Computed values

hydroxylated (0001) surface of wurtzite ZnO with 5.6 bridging OH groups per nm², surface Zn atom (bonded to 3 O, and to Cl of the adsorbate; 1.5 Å below the adsorbate-free surface's top heavy atom) beside intact adsorbed SiH2Cl2, coverage 0.92 per nm² | r²SCAN+rVV10 (remark: the slab has an unscreened polarization field; at best metastable, as a reacted form is lower; a bond of the surface opens) | distance from Zn to its nearest bonded O neighbour 1.92 Å | longest Zn–O bond 1.93 Å | distance from surface Zn to the bonded Cl atom of the adsorbate 2.46 Å